Computed values

Y₂Rh₂Si (Immm)
functional: r2SCAN
formation enthalpy: -1.0 eV atom⁻¹

CaCr4C4 (I4/m)
functional: r²SCAN+rVV10
formation enthalpy: -0.1 eV atom⁻¹

Tl₂CO₃ (thallium carbonate) (C2/m)
functional: r²SCAN+rVV10
formation enthalpy: -1.2 eV atom⁻¹
expt.: formation enthalpy -700 kJ/mol, or -1.209 eV/atom (298 K)

YPd₂Ga₂ (P4/nmm), without spin polarization
functional: r2SCAN
formation enthalpy: -0.8 eV atom⁻¹

Cu2InAlSe4 (I-4)
functional: HSE06+D3
formation enthalpy: -0.6 eV atom⁻¹

AuIn₅Te₈ (P-42m)
functional: r²SCAN+rVV10
formation enthalpy: -0.4 eV atom⁻¹

GeS (germanium monosulfide) (Cmcm)
functional: optB86b-vdW
formation enthalpy: -0.2 eV atom⁻¹
expt.: GeS (Pnma): formation enthalpy -69 kJ/mol (298 K)

Sc3Mg3In2 (P4/mmm), no spin
functional: r²SCAN+rVV10
formation enthalpy: -0.3 eV atom⁻¹

ZrOsAs (Pnma)
functional: r2SCAN
formation enthalpy: -0.7 eV atom⁻¹

SrPt2Al3 (C2/m)
functional: r2SCAN
formation enthalpy: -1.0 eV atom⁻¹

Ta₃Ga₂ (P4/mbm)
functional: r²SCAN+rVV10
formation enthalpy: -0.4 eV atom⁻¹

Zr₅C₄O (R-3m)
functional: r2SCAN
formation enthalpy: -1.4 eV atom⁻¹

CrGe2O6 (P42/mnm)
functional: r²SCAN+U
formation enthalpy: -1.9 eV atom⁻¹

Zr₂Ir₃Si₅ (Ibam)
functional: r2SCAN
formation enthalpy: -0.9 eV atom⁻¹

rhombohedral cuprous ferrite
functional: r²SCAN+U
formation enthalpy: -1.3 eV atom⁻¹
expt.: formation enthalpy -122.5 kcal/mol (298 K)

Nb₅Ge (Cmmm)
functional: r2SCAN
formation enthalpy: -0.2 eV atom⁻¹

Ca3LaPd4 (Amm2)
functional: r2SCAN
formation enthalpy: -0.7 eV atom⁻¹

TiGa₂Al (P4/mmm)
functional: r2SCAN
formation enthalpy: -0.4 eV atom⁻¹

brucite magnesium hydroxide (P-3m1)
functional: r2SCAN
formation enthalpy: -1.9 eV atom⁻¹
expt.: formation enthalpy -924.7 kJ/mol (trigonal, 298 K)

Mn₂CoAl (F-43m)
functional: r2SCAN
formation enthalpy: -0.3 eV atom⁻¹

ZnRuO₄ (Cmmm)
functional: r2SCAN
formation enthalpy: -1.1 eV atom⁻¹

ZrPdSn (F-43m)
functional: r2SCAN
formation enthalpy: -0.9 eV atom⁻¹

Cu₂Ga₂TeSe₃ (C2)
functional: HSE06
formation enthalpy: -0.6 eV atom⁻¹

(NH₄)₂C₄O₆N₈·2H₂O (P-1)
functional: r²SCAN+rVV10
formation enthalpy: -0.4 eV atom⁻¹